First-principles data

With rev-vdW-DF2//r2SCAN+rVV10, we obtain for the reaction O-Sn(tBu)(NMe2)2* + NH3 → O-Sn(tBu)(NH2)(NMe2)* + HNMe2 (co-reactant's ligand exchange; following O-H* + Sn(tBu)(NMe2)3 → O-Sn(tBu)(NMe2)2* + HNMe2; the grafted Sn is bonded to one O of the surface) on α-cristobalite SiO2(101) with 4.9 single silanols per nm² (1.63 nm² cell) (remark: not checked against measurements) an adsorption energy before reaction (negative if bound) of -0.63 eV, a reaction energy (from the separated reactants to the separated products) of 0.02 eV, a reaction energy (from the separated reactants to the adsorbed products, before desorption) of -0.38 eV and a desorption energy of the gaseous product of 0.40 eV.
Calculations on the reaction AsH3(g) + Cl* → AsH2* + HCl(g) (exchange with a surface group; the molecule's H atom bonds to the surface group's Cl atom, and the rest of the molecule stays on the surface) at a surface Ga atom at the trench's edge on otherwise clean GaAs(001)-β2(2×4) surface (adjacent As-H group, surface supercell of 2.55 nm²) with ωB97M-V//r2SCAN+rVV10 (remark: not checked against measurements) yield an adsorption energy before reaction (negative if bound) of -0.75 eV, a reaction energy (from the separated reactants to the separated products) of 0.45 eV, a reaction energy (from the separated reactants to the adsorbed products, before desorption) of 0.07 eV and a desorption energy of the gaseous product of 0.39 eV.
Calculations on the reaction Ti(OiPr)4 → Ti(OiPr)3* + OiPr* (dissociative adsorption) on bare Ge(100), with buckled dimers (p(2×2)) (1.28 nm² cell) with r2SCAN+rVV10 (remark: not checked against measurements) yield an adsorption energy before reaction (negative if bound) of -1.86 eV, a reaction energy (from the separated reactants to the product) of -1.74 eV and a reaction energy (from the separated reactants to the product, at the best site found) of -2.11 eV.
Calculations on the reaction O-ZnEt* + H2O → O-Zn(OH)* + C2H6 (co-reactant's ligand exchange; following O-H* + ZnEt2 → O-ZnEt* + C2H6; the grafted Zn is bonded to one O and one OH of the surface) on hydroxylated m-HfO2(-111) (2.3 terminal OH nm⁻², 2.3 bridging OH nm⁻²) (1.31 nm² surface cell) with rev-vdW-DF2//r2SCAN+rVV10 (remark: not checked against measurements) yield an adsorption energy before reaction (negative if bound) of -1.20 eV, a reaction energy (from the separated reactants to the separated products) of -1.04 eV, a reaction energy (from the separated reactants to the adsorbed products, before desorption) of -1.35 eV and a desorption energy of the gaseous product of 0.31 eV.
With r2SCAN+rVV10, we obtain for the ligand transfer F* + SiHCl(CH3)2 → H* + SiFCl(CH3)2, which hands H to a top In atom (originally bonded to 3 O and 3 F) on fluorinated (111) surface of cubic bixbyite In2O3, 3.4 F atoms/nm² (1.78 nm² surface cell) (remark: not checked against measurements; the reagent may bind far more strongly at the surface's O) an adsorption energy before reaction (negative if bound) of -0.53 eV.
Calculations on the reaction O-H* + Sb(OEt)3 → O-Sb(OEt)2* + EtOH (first ligand exchange) on hydroxylated (0001) surface of α-Al2O3 with a bridging OH density of 15.3 nm⁻² (1.37 nm² surface cell) with rev-vdW-DF2//r2SCAN+rVV10 (remark: not checked against measurements) yield an adsorption energy before reaction (negative if bound) of -1.15 eV, a reaction energy (from the separated reactants to the separated products) of -0.49 eV, a reaction energy (from the separated reactants to the separated products, at the best site found) of -0.89 eV, a reaction energy (from the separated reactants to the adsorbed products, before desorption) of -0.53 eV and a desorption energy of the gaseous product of 0.04 eV.
Calculations on the etch step (*N)2GeF2 + HCl(g) → (*N)GeClF2 + *NH (HCl breaking the Ge-N back bond; once the site has reacted with 1 HF; Ge in place of the reacting Si atom; the site also has a dative bond to *NH2) on β-Si3N4(0001) with 6.0 NH2 and 6.0 NH per nm² (1.50 nm² cell) with rev-vdW-DF2//r2SCAN+rVV10 (remark: not checked against measurements; a proton is already shared or passed in the adsorbed state) yield an adsorption energy before reaction (negative if bound) of -1.12 eV.
Calculations on the reaction WF6 → WF5* + F* (dissociative adsorption) on bare Cu2O(111) (1.24 nm² supercell) with HSE06-D3(BJ)//r2SCAN+rVV10 (remark: not checked against measurements; includes a rearrangement of the surface; other bonds change too) yield an adsorption energy before reaction (negative if bound) of -1.45 eV.
Calculations on the etch step H(g) → H (on its neighbour Si), with the surface's Si-Si parted (the first reaction of H• near the Si-Si back bond of (*GeCl)(*Si)2SiCl) on Si0.5Ge0.5(100) (2×1) reconstruction with one Cl on each atom of the dimers (near the site: one Si atom starts bonded to Si at 2.36, Si at 2.36, Si at 2.39, Ge at 2.41 Å, 1.22 nm² cell) with r2SCAN+rVV10 (remark: not checked against measurements; one random arrangement of the alloy) yield an adsorption energy before reaction (negative if bound) of -0.07 eV and a reaction energy (from the separated reactants to the product) of -1.03 eV.
With r2SCAN+rVV10, we obtain for the ligand transfer F* + BCl3 → Cl* + BFCl2, which hands Cl to a top La atom (originally bonded to 9 F; already with 2 Cl in place of as many F) on (0001) LaF3 surface (1.33 nm² surface cell) (remark: not checked against measurements; other bonds change too) an adsorption energy before reaction (negative if bound) of -1.23 eV, a reaction energy (from the separated reactants to the separated products) of -0.72 eV, a reaction energy (from the separated reactants to the adsorbed products, before desorption) of -1.16 eV and a desorption energy of the gaseous product of 0.44 eV.
With r2SCAN+rVV10, we obtain for the etch step (*Si)2(*SiH)Si• + SF6(g) → (*Si)2(*SiH)SiF + SF5(g) (the dangling bond taking F from SF6) on H-terminated Si(100)-(2×1) (one H per dimer atom) (1.18 nm² surface cell) (remark: not checked against measurements) an adsorption energy before reaction (negative if bound) of -0.24 eV, a reaction energy (from the separated reactants to the separated products) of -1.52 eV, a reaction energy (from the separated reactants to the adsorbed products, before desorption) of -1.81 eV and a desorption energy of the gaseous product of 0.29 eV.
Calculations on the ligand transfer F* + AlH(CH3)2 → H* + AlF(CH3)2, which hands H to a top Hf atom (originally bonded to 6 F) on amorphous HfF4 (1.39 nm² surface cell) with r2SCAN+rVV10 (remark: not checked against measurements; one site of one small amorphous model) yield an adsorption energy before reaction (negative if bound) of -1.86 eV, a reaction energy (from the separated reactants to the separated products) of 0.42 eV, a reaction energy (from the separated reactants to the adsorbed products, before desorption) of -1.49 eV and a desorption energy of the gaseous product of 1.92 eV.